{"compound": "Ag2Cu2Al", "space_group": "Imm2", "method": "DFT-PBEsol", "ΔHf [eV atom⁻¹]": -0.03}